Within HSE06, CdHgZn2S3Se (Cm) is found to have an electron effective mass of 0.14 electron masses.